Within r2SCAN+U, K2Cu2TeO6 (C2/m) is found to have a Cu quadrupolar coupling magnitude of 81.4 MHz, a highest-frequency Cu NQR line of 40.9 MHz, a Te-site Vzz of 11.6 ×10²¹ V/m² and a (Vxx − Vyy)/Vzz at the Te site of 0.54. intermetallic NiRuPt14 (Amm2, #38) was studied in r2SCAN, where its NN Ni–Pt separation equals 2.67 angstrom, its NN Ru–Pt separation equals 2.70 angstrom and its shortest Pt–Pt distance equals 2.73 angstrom. Within r2SCAN+U, the barium yttrium manganese oxide BaYMn2O5 (P4/nmm, #129) is found to have a Ba 5p orbital occupancy per atom of 5.9, a centroid of the occupied Ba 5p PDOS (EF = 0) of -12.81 eV, an Y 4d orbital occupancy per atom of 1.2, a centroid of the occupied Y 4d PDOS (EF = 0) of -4.76 eV, a Mn 3d orbital occupancy per atom of 5.1 and a centroid of the occupied Mn 3d PDOS (EF = 0) of -3.99 eV. intermetallic AcNi3Cu2 (P6/mmm, #191) was studied in r2SCAN, where its spectral width of the hyperbolic regime equals 0.00 eV and its absorptive part ε2 of the interband dielectric function averaged from 800 to 2500 nm equals 38. Within r2SCAN+rVV10, C11H9BrO4 (P21) is found to have a DOS effective mass md* of the conduction band of 6.9 mₑ, an effective density of states for electrons at T = 300 K of 4.5e+20 cm⁻³, an energy separation between the two lowest conduction bands of 0.00 eV, a mh* of 7.5 mₑ, a mh* (DOS) of 6.9 mₑ and a valence band effective density of states Nv at 300 K of 4.6e+20 cm⁻³. intermetallic Au5Ga (P21/m, #11) was studied in r2SCAN, where its lightness in the CIE L*a*b* color space equals 88, its a* value equals -1, its b* equals 13 and its C* equals 13. Within r2SCAN+rVV10, C12H10Cl2CuN2O5 (P-1) is found to have a mean Bader charge on nitrogen atoms of -1.31 e, a mean Bader charge on hydrogen atoms of 0.34 e, a mean Bader charge on copper atoms of 1.04 e, a mean Bader charge on carbon atoms of 0.47 e, a mean Bader charge on oxygen atoms of -1.24 e and a mean Bader charge on chlorine atoms of -0.63 e. Within r2SCAN, SrP2O6 (strontium metaphosphate) (P-1, #2) is found to have a mh* (19° from b) of 2.8 mₑ, a hole effective mass at 14° from the c* axis of 5.6 mₑ and a mh* (20° from a*) of 16 mₑ.